Relaxed structures from a DFT study of these cases:
- H2 adsorbed on AlN(0001), with NH2 on three in four of the top Al atoms and NH3 on the rest, carrying the product of Ru(dmbd)(CO)3 → Ru(dmbd)(CO)2* + CO
- the reaction Ru(dmbd)(CO)2* + H2 → RuH(CO)2(dmbd·H)* (and then RuC8H12O2 leaves to the gas) on AlN(0001), with NH2 on three in four of the top Al atoms and NH3 on the rest, carrying the product of Ru(dmbd)(CO)3 → Ru(dmbd)(CO)2* + CO
- the reaction Ru(dmbd)(CO)2* + H2 → Ru(dmbd)(CO)2(H2) (which leaves the surface) on AlN(0001), with NH2 on three in four of the top Al atoms and NH3 on the rest, carrying the product of Ru(dmbd)(CO)3 → Ru(dmbd)(CO)2* + CO
- the reaction Ru(dmbd)(CO)2* + H2 → Ru(dmbd)(CO)(H2)* + CO on AlN(0001), with NH2 on three in four of the top Al atoms and NH3 on the rest, carrying the product of Ru(dmbd)(CO)3 → Ru(dmbd)(CO)2* + CO

They can include metastable forms and reference structures, such as a clean host or a free molecule. Learned potentials proposed many of the starting structures, and made any amorphous part.

A slab (Al48C8H48N60O2Ru), relaxed in r2SCAN+rVV10 with the first 57 atoms held:
167
Lattice="10.7517 0 0 -5.3759 9.3113 0 0 0 32.5" pbc="T T F"
H 1.787 0.009 6
H -0.886 1.552 6
H 1.786 3.095 6
H 7.163 3.113 6
H 4.49 4.656 6
H 1.787 6.216 6
H 7.163 6.199 6
H -0.885 7.759 6
H 1.787 9.303 6
N 7.169 0.002 7.022
N 4.48 1.552 7.023
N 9.854 1.552 7.022
N 1.793 3.106 7.022
N 7.169 3.103 7.022
N -0.896 4.656 7.023
N 4.478 4.656 7.022
N -3.583 6.209 7.023
N 1.793 6.206 7.022
N -0.897 7.76 7.023
N 4.48 7.759 7.023
N -3.583 9.31 7.023
Al 3.621 0.063 7.587
Al 0.896 1.552 7.617
Al 6.199 1.552 7.587
Al 3.62 3.04 7.587
Al -1.755 3.167 7.587
Al 0.823 4.656 7.587
Al 6.272 4.656 7.617
Al -1.755 6.144 7.587
Al 3.62 6.271 7.587
Al 0.896 7.76 7.617
Al 6.199 7.759 7.587
Al 3.621 9.248 7.587
N 3.584 0 9.482
N 8.96 0 9.482
N 0.896 1.552 9.482
N 6.272 1.552 9.482
N -1.792 3.104 9.482
N 3.584 3.104 9.482
N 0.896 4.656 9.482
N 6.272 4.656 9.482
N -1.792 6.208 9.482
N 3.584 6.208 9.482
N -4.48 7.759 9.482
N 0.896 7.759 9.482
Al 1.792 0 10.07
Al 7.168 0 10.07
Al -0.896 1.552 10.07
Al 4.48 1.552 10.07
Al 1.792 3.104 10.07
Al 7.168 3.104 10.07
Al -0.896 4.656 10.07
Al 4.48 4.656 10.07
Al -3.584 6.208 10.07
Al 1.792 6.208 10.07
Al -0.896 7.759 10.07
Al 4.48 7.759 10.07
N 1.79 0.005 11.946
N 7.163 3.108 11.949
N 7.162 6.204 11.947
N -0.889 7.758 11.947
N 1.79 9.308 11.949
N -0.891 1.548 11.951
N 4.48 1.554 11.957
N 1.79 3.103 11.953
N -0.894 4.655 11.953
N 4.482 4.655 11.953
N 1.793 6.212 11.955
N 4.479 7.76 11.96
Al 8.954 0.003 12.568
Al 6.277 1.55 12.56
Al 0.899 1.553 12.581
Al 3.58 3.108 12.571
Al 8.958 3.099 12.552
Al 0.9 4.658 12.568
Al 6.269 4.657 12.583
Al -1.797 6.21 12.552
Al 3.585 6.203 12.573
Al -4.474 7.762 12.56
Al 0.899 7.761 12.582
Al -1.794 9.306 12.554
N 6.276 1.547 14.443
N 8.958 3.099 14.424
N -1.801 6.209 14.427
N -4.471 7.767 14.438
N -1.791 9.302 14.428
N 8.946 0.002 14.456
N 0.902 1.554 14.459
N 3.578 3.101 14.459
N 0.895 4.664 14.454
N 6.268 4.657 14.462
N 3.593 6.203 14.461
N 0.902 7.765 14.464
Al 4.482 1.541 14.978
Al -0.908 4.654 14.976
Al 4.489 7.764 14.99
Al 1.802 0.007 15.07
Al 7.153 0.01 15.094
Al -0.894 1.556 15.062
Al 1.782 3.108 15.091
Al 7.174 3.104 15.065
Al 4.485 4.644 15.1
Al 1.8 6.214 15.08
Al 7.165 6.208 15.069
Al -0.894 7.75 15.05
N 1.9 0.102 16.928
N -0.838 1.494 16.91
N 4.47 1.484 16.91
N 7.215 3.148 16.914
N 1.652 3.175 16.934
N 4.516 4.518 16.945
N -1.001 4.658 16.911
N 7.072 6.237 16.928
N 1.904 6.321 16.919
N -0.843 7.642 16.891
N 4.626 7.811 16.928
N 1.876 9.276 17.017
H 1.977 8.253 17.119
H 8.195 0.308 17.202
H 3.584 1.017 17.193
H -0.042 2.055 17.216
H 6.322 3.53 17.227
H -1.889 4.191 17.185
H -0.981 5.642 17.227
H 5.492 7.29 17.186
H 4.696 8.802 17.221
H 1.102 0.583 17.329
H 5.263 0.975 17.313
H 4.51 2.44 17.274
H -0.213 4.134 17.296
H 7.04 5.304 17.326
H 0.002 8.005 17.316
H 9.134 1.894 17.417
H 7.261 2.246 17.377
H 1.773 4.078 17.371
H 3.678 4.215 17.421
H 2.645 5.823 17.393
H -2.884 6.663 17.389
H 3.821 7.391 17.388
H -1.58 8.116 17.398
H -3.462 8.526 17.416
H 2.023 2.46 17.543
H 5.003 5.18 17.534
H 1.095 6.352 17.525
Ru 6.872 0.09 19.411
H 8.489 2.337 19.395
H 6.601 2.862 19.357
H 2.339 1.245 19.695
C 2.414 7.784 19.698
C -0.178 8.59 19.661
C 6.002 2.094 19.832
H 4.932 2.269 19.779
H 9.627 0.991 19.862
C 8.615 1.381 19.894
H 2.182 1.903 20.007
O 2.975 6.817 19.999
O -1.207 8.178 19.992
C 6.467 1.468 21.035
C 7.85 1.092 21.067
H 4.506 1.192 21.843
H 3.984 9.165 21.938
C 8.465 0.396 22.243
C 5.54 1.204 22.183
H 5.746 0.261 22.688
H 2.41 9.006 22.725
H 5.636 2.008 22.92
H 8.768 1.138 22.989

A slab (Al48C8H48N60O2Ru), relaxed in r2SCAN+rVV10 with the first 57 atoms held:
167
Lattice="10.7517 0 0 -5.3759 9.3113 0 0 0 32.5" pbc="T T F"
H 1.787 0.009 6
H -0.886 1.552 6
H 1.786 3.095 6
H 7.163 3.113 6
H 4.49 4.656 6
H 1.787 6.216 6
H 7.163 6.199 6
H -0.885 7.759 6
H 1.787 9.303 6
N 7.169 0.002 7.022
N 4.48 1.552 7.023
N 9.854 1.552 7.022
N 1.793 3.106 7.022
N 7.169 3.103 7.022
N -0.896 4.656 7.023
N 4.478 4.656 7.022
N -3.583 6.209 7.023
N 1.793 6.206 7.022
N -0.897 7.76 7.023
N 4.48 7.759 7.023
N -3.583 9.31 7.023
Al 3.621 0.063 7.587
Al 0.896 1.552 7.617
Al 6.199 1.552 7.587
Al 3.62 3.04 7.587
Al -1.755 3.167 7.587
Al 0.823 4.656 7.587
Al 6.272 4.656 7.617
Al -1.755 6.144 7.587
Al 3.62 6.271 7.587
Al 0.896 7.76 7.617
Al 6.199 7.759 7.587
Al 3.621 9.248 7.587
N 3.584 0 9.482
N 8.96 0 9.482
N 0.896 1.552 9.482
N 6.272 1.552 9.482
N -1.792 3.104 9.482
N 3.584 3.104 9.482
N 0.896 4.656 9.482
N 6.272 4.656 9.482
N -1.792 6.208 9.482
N 3.584 6.208 9.482
N -4.48 7.759 9.482
N 0.896 7.759 9.482
Al 1.792 0 10.07
Al 7.168 0 10.07
Al -0.896 1.552 10.07
Al 4.48 1.552 10.07
Al 1.792 3.104 10.07
Al 7.168 3.104 10.07
Al -0.896 4.656 10.07
Al 4.48 4.656 10.07
Al -3.584 6.208 10.07
Al 1.792 6.208 10.07
Al -0.896 7.759 10.07
Al 4.48 7.759 10.07
N 1.793 0.005 11.948
N -0.89 1.546 11.949
N 7.165 3.11 11.948
N 7.161 6.207 11.949
N 1.788 9.308 11.946
N 4.479 1.552 11.958
N 1.788 3.103 11.951
N -0.895 4.656 11.953
N 4.483 4.654 11.951
N 1.793 6.214 11.953
N -0.89 7.755 11.95
N 4.48 7.76 11.961
Al 8.951 0.002 12.564
Al 0.9 1.551 12.581
Al 6.278 1.553 12.555
Al 3.578 3.109 12.567
Al 8.96 3.097 12.55
Al 0.901 4.659 12.566
Al 6.27 4.658 12.583
Al -1.8 6.208 12.559
Al 3.585 6.201 12.568
Al -4.473 7.765 12.567
Al 0.898 7.762 12.582
Al -1.792 9.303 12.562
N 8.937 0.001 14.45
N 6.28 1.556 14.437
N 8.965 3.091 14.421
N 0.898 4.669 14.449
N -1.811 6.198 14.437
N -1.78 9.296 14.442
N 0.902 1.551 14.458
N 3.574 3.102 14.451
N 6.271 4.658 14.461
N 3.594 6.199 14.451
N -4.472 7.778 14.451
N 0.9 7.769 14.463
Al 4.485 1.548 14.966
Al -0.902 4.649 14.972
Al 4.481 7.763 14.978
Al 1.812 0.016 15.088
Al 7.146 0.015 15.084
Al -0.891 1.546 15.057
Al 1.78 3.11 15.091
Al 7.181 3.11 15.057
Al 4.483 4.642 15.094
Al 1.803 6.217 15.082
Al 7.152 6.214 15.084
Al -0.894 7.731 15.063
N 1.969 0.153 16.927
N -0.823 1.425 16.907
N 4.53 1.575 16.893
N 1.639 3.182 16.932
N 7.262 3.182 16.907
N 4.524 4.499 16.938
N -0.958 4.569 16.901
N 1.928 6.338 16.918
N 6.993 6.251 16.927
N -0.796 7.548 16.884
N 4.531 7.813 16.912
N 1.818 9.295 17.017
H 1.899 8.272 17.126
H 8.14 0.312 17.213
H 3.638 1.192 17.231
H 0.008 1.921 17.226
H 4.623 2.561 17.182
H 6.4 3.611 17.239
H -0.167 3.995 17.22
H -1.859 4.119 17.172
H 5.338 7.25 17.218
H 4.622 8.805 17.206
H 5.309 1.053 17.305
H -0.876 5.521 17.268
H 3.673 7.417 17.3
H 9.177 1.856 17.43
H 7.282 2.285 17.38
H 1.799 4.059 17.405
H 2.619 5.806 17.427
H -3.486 7.082 17.433
H -1.61 7.361 17.449
H -0.181 8.14 17.426
H -2.758 8.86 17.41
H 1.157 0.285 17.515
H 1.981 2.414 17.494
H 3.69 4.261 17.455
H 5.077 5.162 17.467
H 7.264 5.445 17.475
H 1.082 6.416 17.468
H 6.653 2.917 19.349
Ru 6.799 0.133 19.409
H 8.518 2.302 19.401
C -0.291 8.721 19.629
H 4.958 2.393 19.75
C 2.274 7.789 19.713
C 6.02 2.172 19.817
H 9.589 0.905 19.879
C 8.597 1.343 19.903
H 5.679 7.549 19.861
H -4.449 7.951 19.905
O -1.356 8.367 19.92
O 2.804 6.814 20.038
C 6.447 1.532 21.027
C 7.81 1.094 21.071
H 4.47 1.349 21.823
H 3.874 9.091 21.951
C 5.502 1.319 22.172
C 8.386 0.371 22.253
H 5.663 0.374 22.689
H 2.293 9.021 22.737
H 5.626 2.127 22.9
H 8.727 1.099 22.995

A slab (Al48C8H48N60O2Ru), relaxed in r2SCAN+rVV10 with the first 57 atoms held:
167
Lattice="10.7517 0 0 -5.3759 9.3113 0 0 0 32.5" pbc="T T F"
H 1.787 0.009 6
H -0.886 1.552 6
H 1.786 3.095 6
H 7.163 3.113 6
H 4.49 4.656 6
H 1.787 6.216 6
H 7.163 6.199 6
H -0.885 7.759 6
H 1.787 9.303 6
N 7.169 0.002 7.022
N 4.48 1.552 7.023
N 9.854 1.552 7.022
N 1.793 3.106 7.022
N 7.169 3.103 7.022
N -0.896 4.656 7.023
N 4.478 4.656 7.022
N -3.583 6.209 7.023
N 1.793 6.206 7.022
N -0.897 7.76 7.023
N 4.48 7.759 7.023
N -3.583 9.31 7.023
Al 3.621 0.063 7.587
Al 0.896 1.552 7.617
Al 6.199 1.552 7.587
Al 3.62 3.04 7.587
Al -1.755 3.167 7.587
Al 0.823 4.656 7.587
Al 6.272 4.656 7.617
Al -1.755 6.144 7.587
Al 3.62 6.271 7.587
Al 0.896 7.76 7.617
Al 6.199 7.759 7.587
Al 3.621 9.248 7.587
N 3.584 0 9.482
N 8.96 0 9.482
N 0.896 1.552 9.482
N 6.272 1.552 9.482
N -1.792 3.104 9.482
N 3.584 3.104 9.482
N 0.896 4.656 9.482
N 6.272 4.656 9.482
N -1.792 6.208 9.482
N 3.584 6.208 9.482
N -4.48 7.759 9.482
N 0.896 7.759 9.482
Al 1.792 0 10.07
Al 7.168 0 10.07
Al -0.896 1.552 10.07
Al 4.48 1.552 10.07
Al 1.792 3.104 10.07
Al 7.168 3.104 10.07
Al -0.896 4.656 10.07
Al 4.48 4.656 10.07
Al -3.584 6.208 10.07
Al 1.792 6.208 10.07
Al -0.896 7.759 10.07
Al 4.48 7.759 10.07
N 1.79 0.005 11.946
N 7.163 3.108 11.949
N 7.163 6.204 11.946
N -0.888 7.758 11.947
N 1.79 9.308 11.948
N -0.891 1.548 11.951
N 4.479 1.554 11.957
N 1.79 3.103 11.953
N -0.894 4.655 11.952
N 4.482 4.655 11.953
N 1.793 6.211 11.955
N 4.479 7.76 11.96
Al 8.954 0.002 12.568
Al 6.277 1.55 12.559
Al 0.899 1.553 12.581
Al 3.58 3.108 12.572
Al 8.958 3.099 12.552
Al 0.901 4.658 12.568
Al 6.269 4.657 12.583
Al -1.797 6.21 12.552
Al 3.585 6.203 12.573
Al -4.474 7.762 12.56
Al 0.899 7.761 12.582
Al -1.794 9.306 12.554
N 6.276 1.546 14.442
N 8.957 3.099 14.423
N -1.801 6.209 14.426
N -4.47 7.767 14.438
N -1.791 9.301 14.428
N 8.946 0.002 14.456
N 0.902 1.554 14.46
N 3.578 3.101 14.459
N 0.895 4.664 14.455
N 6.269 4.657 14.462
N 3.593 6.203 14.461
N 0.902 7.764 14.464
Al 4.483 1.541 14.976
Al -0.908 4.654 14.975
Al 4.489 7.764 14.99
Al 1.802 0.007 15.071
Al 7.153 0.009 15.094
Al -0.894 1.556 15.062
Al 1.782 3.109 15.092
Al 7.174 3.104 15.065
Al 4.485 4.644 15.099
Al 1.8 6.214 15.082
Al 7.165 6.208 15.069
Al -0.894 7.75 15.05
N 1.901 0.108 16.929
N -0.837 1.496 16.911
N 4.473 1.484 16.908
N 7.213 3.148 16.914
N 1.653 3.174 16.936
N 4.517 4.517 16.944
N -1.004 4.66 16.909
N 7.071 6.236 16.928
N 1.907 6.321 16.92
N -0.843 7.642 16.891
N 4.628 7.812 16.927
N 1.877 9.275 17.017
H 1.978 8.251 17.119
H 8.195 0.308 17.201
H 3.584 1.019 17.192
H -0.042 2.06 17.213
H 6.319 3.53 17.224
H -1.892 4.194 17.183
H -0.985 5.645 17.222
H 5.494 7.29 17.185
H 4.699 8.802 17.22
H 1.097 0.582 17.328
H 5.264 0.973 17.31
H 4.516 2.44 17.27
H -0.218 4.14 17.302
H 7.043 5.302 17.325
H 0.005 7.997 17.316
H 9.136 1.892 17.421
H 7.261 2.248 17.379
H 1.77 4.077 17.376
H 3.678 4.216 17.419
H 2.653 5.823 17.386
H -2.889 6.667 17.39
H 3.824 7.393 17.389
H -1.576 8.116 17.402
H -3.449 8.536 17.423
H 2.027 2.457 17.542
H 5.004 5.179 17.533
H 1.103 6.342 17.531
Ru 6.878 0.091 19.411
H 8.434 2.384 19.387
H 6.523 2.855 19.351
C 2.479 7.82 19.694
C -0.145 8.54 19.669
C 5.949 2.068 19.828
H 4.874 2.21 19.776
H 0.701 5.069 19.83
H 0.042 5.414 19.804
H 9.604 1.065 19.854
C 8.583 1.431 19.886
O 3.087 6.879 19.988
O -1.16 8.098 20.006
C 6.435 1.46 21.032
C 7.828 1.125 21.062
H 4.485 1.123 21.844
H 3.995 9.238 21.933
C 8.466 0.45 22.239
C 5.519 1.173 22.184
H 5.756 0.242 22.696
H 2.43 9.048 22.73
H 5.587 1.986 22.914
H 8.756 1.204 22.979

A slab (Al48C8H48N60O2Ru), relaxed in r2SCAN+rVV10 with the first 57 atoms held:
167
Lattice="10.7517 0 0 -5.3759 9.3113 0 0 0 32.5" pbc="T T F"
H 1.787 0.009 6
H -0.886 1.552 6
H 1.786 3.095 6
H 7.163 3.113 6
H 4.49 4.656 6
H 1.787 6.216 6
H 7.163 6.199 6
H -0.885 7.759 6
H 1.787 9.303 6
N 7.169 0.002 7.022
N 4.48 1.552 7.023
N 9.854 1.552 7.022
N 1.793 3.106 7.022
N 7.169 3.103 7.022
N -0.896 4.656 7.023
N 4.478 4.656 7.022
N -3.583 6.209 7.023
N 1.793 6.206 7.022
N -0.897 7.76 7.023
N 4.48 7.759 7.023
N -3.583 9.31 7.023
Al 3.621 0.063 7.587
Al 0.896 1.552 7.617
Al 6.199 1.552 7.587
Al 3.62 3.04 7.587
Al -1.755 3.167 7.587
Al 0.823 4.656 7.587
Al 6.272 4.656 7.617
Al -1.755 6.144 7.587
Al 3.62 6.271 7.587
Al 0.896 7.76 7.617
Al 6.199 7.759 7.587
Al 3.621 9.248 7.587
N 3.584 0 9.482
N 8.96 0 9.482
N 0.896 1.552 9.482
N 6.272 1.552 9.482
N -1.792 3.104 9.482
N 3.584 3.104 9.482
N 0.896 4.656 9.482
N 6.272 4.656 9.482
N -1.792 6.208 9.482
N 3.584 6.208 9.482
N -4.48 7.759 9.482
N 0.896 7.759 9.482
Al 1.792 0 10.07
Al 7.168 0 10.07
Al -0.896 1.552 10.07
Al 4.48 1.552 10.07
Al 1.792 3.104 10.07
Al 7.168 3.104 10.07
Al -0.896 4.656 10.07
Al 4.48 4.656 10.07
Al -3.584 6.208 10.07
Al 1.792 6.208 10.07
Al -0.896 7.759 10.07
Al 4.48 7.759 10.07
N 1.79 0.005 11.946
N 7.163 3.108 11.949
N 7.163 6.204 11.947
N -0.888 7.758 11.947
N 1.79 9.308 11.948
N -0.891 1.548 11.951
N 4.48 1.554 11.957
N 1.79 3.103 11.953
N -0.894 4.655 11.953
N 4.482 4.655 11.953
N 1.793 6.211 11.955
N 4.479 7.759 11.96
Al 8.954 0.002 12.568
Al 6.277 1.55 12.559
Al 0.899 1.553 12.581
Al 3.58 3.108 12.571
Al 8.958 3.099 12.552
Al 0.9 4.658 12.568
Al 6.269 4.657 12.583
Al -1.797 6.21 12.552
Al 3.585 6.203 12.573
Al -4.474 7.762 12.56
Al 0.899 7.761 12.582
Al -1.794 9.306 12.553
N 6.276 1.546 14.442
N 8.958 3.099 14.424
N -1.801 6.208 14.426
N -4.47 7.767 14.438
N -1.791 9.302 14.428
N 8.946 0.002 14.456
N 0.902 1.554 14.46
N 3.578 3.101 14.459
N 0.895 4.664 14.455
N 6.269 4.657 14.462
N 3.593 6.203 14.461
N 0.903 7.764 14.464
Al 4.483 1.541 14.976
Al -0.908 4.654 14.977
Al -0.894 7.75 15.049
Al 4.489 7.764 14.99
Al 1.802 0.007 15.071
Al 7.153 0.009 15.093
Al -0.894 1.556 15.063
Al 1.782 3.108 15.092
Al 7.174 3.104 15.065
Al 4.485 4.644 15.099
Al 1.8 6.214 15.082
Al 7.165 6.208 15.069
N 1.9 0.108 16.929
N -0.838 1.495 16.911
N 4.472 1.484 16.908
N 7.214 3.148 16.915
N 1.653 3.173 16.936
N 4.517 4.518 16.944
N -1.001 4.66 16.912
N 7.072 6.235 16.928
N 1.906 6.32 16.92
N -0.841 7.643 16.889
N 4.628 7.811 16.927
N 1.877 9.274 17.016
H 1.979 8.251 17.117
H 8.195 0.308 17.201
H 3.585 1.019 17.192
H -0.042 2.058 17.215
H 6.32 3.53 17.225
H -1.888 4.193 17.187
H -0.98 5.644 17.227
H 5.494 7.29 17.185
H 4.698 8.802 17.22
H 1.097 0.581 17.328
H 5.264 0.975 17.311
H 4.514 2.441 17.269
H -0.212 4.136 17.298
H 7.043 5.302 17.325
H 0.004 8.005 17.313
H 9.135 1.892 17.421
H 7.26 2.247 17.379
H 1.777 4.075 17.376
H 3.68 4.217 17.422
H 2.648 5.824 17.393
H -2.888 6.666 17.391
H 3.824 7.391 17.389
H -1.577 8.112 17.401
H -3.45 8.535 17.423
H 2.026 2.454 17.539
H 5.006 5.18 17.532
H 1.099 6.352 17.528
Ru 6.874 0.087 19.408
H 8.427 2.38 19.389
H 6.518 2.85 19.353
C 2.462 7.809 19.695
C -0.149 8.535 19.666
C 5.944 2.063 19.829
H 4.869 2.205 19.777
H 9.601 1.065 19.857
C 8.579 1.427 19.889
O 3.049 6.857 19.995
O -1.162 8.09 20.004
C 6.43 1.453 21.032
C 7.823 1.118 21.063
H 4.479 1.113 21.843
H 3.988 9.227 21.931
C 8.458 0.438 22.238
C 5.514 1.161 22.182
H 1.026 6.477 22.249
H 0.312 6.674 22.191
H 5.751 0.228 22.69
H 2.42 9.034 22.723
H 5.582 1.971 22.916
H 8.746 1.188 22.982

A slab (Al48C8H46N60O2Ru), relaxed in r2SCAN+rVV10 with the first 57 atoms held:
165
Lattice="10.7517 0 0 -5.3759 9.3113 0 0 0 32.5" pbc="T T F"
H 1.787 0.009 6
H -0.886 1.552 6
H 1.786 3.095 6
H 7.163 3.113 6
H 4.49 4.656 6
H 1.787 6.216 6
H 7.163 6.199 6
H -0.885 7.759 6
H 1.787 9.303 6
N 7.169 0.002 7.022
N 4.48 1.552 7.023
N 9.854 1.552 7.022
N 1.793 3.106 7.022
N 7.169 3.103 7.022
N -0.896 4.656 7.023
N 4.478 4.656 7.022
N -3.583 6.209 7.023
N 1.793 6.206 7.022
N -0.897 7.76 7.023
N 4.48 7.759 7.023
N -3.583 9.31 7.023
Al 3.621 0.063 7.587
Al 0.896 1.552 7.617
Al 6.199 1.552 7.587
Al 3.62 3.04 7.587
Al -1.755 3.167 7.587
Al 0.823 4.656 7.587
Al 6.272 4.656 7.617
Al -1.755 6.144 7.587
Al 3.62 6.271 7.587
Al 0.896 7.76 7.617
Al 6.199 7.759 7.587
Al 3.621 9.248 7.587
N 3.584 0 9.482
N 8.96 0 9.482
N 0.896 1.552 9.482
N 6.272 1.552 9.482
N -1.792 3.104 9.482
N 3.584 3.104 9.482
N 0.896 4.656 9.482
N 6.272 4.656 9.482
N -1.792 6.208 9.482
N 3.584 6.208 9.482
N -4.48 7.759 9.482
N 0.896 7.759 9.482
Al 1.792 0 10.07
Al 7.168 0 10.07
Al -0.896 1.552 10.07
Al 4.48 1.552 10.07
Al 1.792 3.104 10.07
Al 7.168 3.104 10.07
Al -0.896 4.656 10.07
Al 4.48 4.656 10.07
Al -3.584 6.208 10.07
Al 1.792 6.208 10.07
Al -0.896 7.759 10.07
Al 4.48 7.759 10.07
N 1.79 0.005 11.946
N 7.163 3.108 11.949
N 7.163 6.204 11.946
N -0.888 7.758 11.947
N 1.79 9.307 11.949
N -0.891 1.548 11.951
N 4.48 1.554 11.957
N 1.79 3.103 11.953
N -0.894 4.655 11.953
N 4.482 4.655 11.953
N 1.793 6.211 11.955
N 4.479 7.76 11.96
Al 8.954 0.003 12.568
Al 6.277 1.55 12.559
Al 0.899 1.553 12.581
Al 3.58 3.108 12.571
Al 8.958 3.099 12.552
Al 0.9 4.658 12.568
Al 6.269 4.657 12.583
Al -1.797 6.21 12.552
Al 3.585 6.203 12.573
Al -4.474 7.762 12.56
Al 0.899 7.761 12.582
Al -1.794 9.306 12.553
N 6.277 1.546 14.442
N 8.958 3.099 14.424
N -1.8 6.209 14.426
N -4.47 7.767 14.438
N -1.791 9.302 14.427
N 8.946 0.002 14.456
N 0.902 1.554 14.459
N 3.578 3.101 14.459
N 0.895 4.664 14.455
N 6.269 4.657 14.462
N 3.593 6.203 14.461
N 0.903 7.764 14.464
Al 4.483 1.541 14.976
Al -0.908 4.655 14.977
Al -0.894 7.751 15.05
Al 4.489 7.764 14.989
Al 1.802 0.007 15.07
Al 7.153 0.009 15.095
Al -0.894 1.556 15.063
Al 1.782 3.108 15.091
Al 7.174 3.104 15.065
Al 4.485 4.644 15.098
Al 1.8 6.214 15.083
Al 7.165 6.208 15.069
N 1.899 0.109 16.927
N -0.838 1.495 16.911
N 4.471 1.484 16.907
N 7.213 3.148 16.914
N 1.652 3.173 16.935
N 4.518 4.515 16.942
N -1 4.66 16.912
N 7.072 6.235 16.927
N 1.907 6.319 16.922
N -0.84 7.644 16.89
N 4.628 7.811 16.926
N 1.877 9.273 17.017
H 1.98 8.25 17.119
H 8.195 0.308 17.202
H 3.583 1.019 17.19
H -0.043 2.059 17.214
H 6.318 3.529 17.223
H -1.887 4.195 17.188
H -0.979 5.645 17.227
H 5.494 7.289 17.184
H 4.699 8.801 17.22
H 1.094 0.58 17.326
H 5.261 0.974 17.312
H 4.513 2.44 17.268
H -0.212 4.137 17.298
H 7.044 5.301 17.325
H 0.004 8.01 17.312
H 9.135 1.891 17.422
H 7.26 2.247 17.378
H 1.777 4.075 17.375
H 3.68 4.218 17.42
H 2.649 5.823 17.394
H -2.889 6.666 17.392
H 3.825 7.391 17.388
H -1.577 8.109 17.403
H -3.45 8.536 17.421
H 2.026 2.454 17.539
H 5.006 5.178 17.529
H 1.1 6.354 17.53
H 6.451 2.841 19.342
Ru 6.879 0.088 19.412
H 8.374 2.42 19.374
C 2.501 7.832 19.704
C -0.118 8.49 19.678
H 9.582 1.137 19.847
C 5.9 2.041 19.824
H 4.82 2.154 19.775
C 8.551 1.475 19.879
O 3.101 6.89 20.01
O -1.113 8.011 20.023
C 6.405 1.451 21.029
C 7.807 1.154 21.057
H 4.467 1.058 21.846
H 9.383 0.001 21.928
C 8.465 0.501 22.236
C 5.499 1.144 22.184
H 5.767 0.226 22.704
H 2.45 9.082 22.73
H 5.542 1.965 22.907
H 8.736 1.264 22.972
